First-principles data

## ordered Mg0.25Hg0.25Cd0.5S in No. 31
r2SCAN+rVV10 results
density: 4.90 g/cm³
energy above competing phases: 27 meV/atom
cohesive energy: 3.04 eV/atom